DFT results

Formula, Symmetry, Method, Result
CsBaMn2I8, P-3, r2SCAN+U+rVV10, orbital-resolved DOS at EF for Ba 5d (eV⁻¹ per Ba atom) 0.057; orbital-resolved DOS at EF for Mn 3d (eV⁻¹ per Mn atom) 0.23; orbital-resolved DOS at EF for I 5p (eV⁻¹ per I atom) 0.77
orthorhombic YNi4Pt, No. 65, DFT (r2SCAN), orbital-resolved DOS at EF for Y 4d (eV⁻¹ per Y atom) 0.27; orbital-resolved DOS at EF for Ni 3d (eV⁻¹ per Ni atom) 0.75; orbital-resolved DOS at EF for Pt 5d (eV⁻¹ per Pt atom) 0.32
monoclinic Mg8AgAu2, No. 12, DFT (r2SCAN), orbital-resolved DOS at EF for Ag 4d (eV⁻¹ per Ag atom) 0.025; orbital-resolved DOS at EF for Au 5d (eV⁻¹ per Au atom) 0.030
monoclinic Ni4CuSi, No. 12, DFT (r2SCAN), orbital-resolved DOS at EF for Ni 3d (eV⁻¹ per Ni atom) 0.70; orbital-resolved DOS at EF for Cu 3d (eV⁻¹ per Cu atom) 0.20; orbital-resolved DOS at EF for Si 3p (eV⁻¹ per Si atom) 0.22
PdAgZn2, P2/m, DFT (r2SCAN), orbital-resolved DOS at EF for Pd 4d (eV⁻¹ per Pd atom) 0.22; orbital-resolved DOS at EF for Ag 4d (eV⁻¹ per Ag atom) 0.038; orbital-resolved DOS at EF for Zn 3d (eV⁻¹ per Zn atom) 0.006
tetragonal La2YAg5, No. 139, DFT (r2SCAN), orbital-resolved DOS at EF for La 5d (eV⁻¹ per La atom) 1.28; orbital-resolved DOS at EF for La 4f (eV⁻¹ per La atom) 0.14; orbital-resolved DOS at EF for Y 4d (eV⁻¹ per Y atom) 1.77; orbital-resolved DOS at EF for Ag 4d (eV⁻¹ per Ag atom) 0.061
Sr2CuAu6Sn, C2/m, DFT (r2SCAN), orbital-resolved DOS at EF for Sr 4d (eV⁻¹ per Sr atom) 0.38; orbital-resolved DOS at EF for Cu 3d (eV⁻¹ per Cu atom) 0.098; orbital-resolved DOS at EF for Au 5d (eV⁻¹ per Au atom) 0.072; orbital-resolved DOS at EF for Sn 5s (eV⁻¹ per Sn atom) 0.071; orbital-resolved DOS at EF for Sn 5p (eV⁻¹ per Sn atom) 0.57
orthorhombic IrPtGe2, No. 31, DFT (r2SCAN), orbital-resolved DOS at EF for Ir 5d (eV⁻¹ per Ir atom) 0.18; orbital-resolved DOS at EF for Pt 5d (eV⁻¹ per Pt atom) 0.082; orbital-resolved DOS at EF for Ge 4s (eV⁻¹ per Ge atom) 0.023; orbital-resolved DOS at EF for Ge 4p (eV⁻¹ per Ge atom) 0.11